{"compound": "bare (0001) surface of α-quartz SiO2, capped by siloxane (Si–O–Si) bridges", "system": "etch step (*O)2SiF2 + HF(g) + H2O(g) → (*O)SiF3 + *OH + H2O(g) (HF breaking the Si-O back bond, with H2O as the proton's relay; once the site has reacted with 2 HF), in-plane cell area of 1.44 nm²", "method": "rev-vdW-DF2//r2SCAN+rVV10", "remark": "r2SCAN+rVV10 missed its lab check on barriers", "energy barrier from the adsorbed reactants to the transition state [eV]": 0.29, "energy of the transition state with respect to the infinitely separated reactants [eV]": -0.52, "reverse barrier height measured from the adsorbed product state [eV]": 0.40}
{"compound": "mono-I-terminated Ge(100)-(2×1) (one I bonded to each dimer atom)", "system": "etch step (*Ge)2(*GeI)GeI + H2O(g) → (*Ge)2GeI(OH) + *GeHI (H2O breaking the Ge-Ge dimer bond), cell area 1.28 nm²", "method": "HSE06-D3(BJ)//r2SCAN+rVV10 with a ωB97M-V cluster correction", "remark": "r2SCAN+rVV10 missed its lab check on barriers", "intrinsic activation energy (relative to the adsorbed reactant) [eV]": 2.28, "E_TS − E_separated reactants [eV]": 2.08, "barrier height for the reverse reaction [eV]": 0.95}
{"compound": "(2×1)-reconstructed Si(100) surface with each dimer atom capped by a single F", "system": "etch step F2(g) → F (on a further Si) + F (on the site's neighbour Ge and the site's own Si), with the surface's Ge-Si (the named bond) parted (the first reaction of F2 near the Si-Ge back bond of (*Ge)2(*GeF)SiF; Ge in place of three of the site's Si neighbours), in-plane cell area of 1.18 nm²", "method": "r2SCAN+rVV10", "remark": "this method missed its lab check on barriers; another bond may react more easily; no saddle was found; the barrier from the intact adsorbed state is unknown", "activation energy relative to the start of the reaction path [eV]": 0.00}